Task: estimate the PBE+D4 result for the (10-10) surface plane of In6AsP2Sb3 [No. 157] (20.1 Å thick layer) (remark: doubtful: it includes the strain energy of another functional's geometry).
Answer: surface energy 0.47 J/m²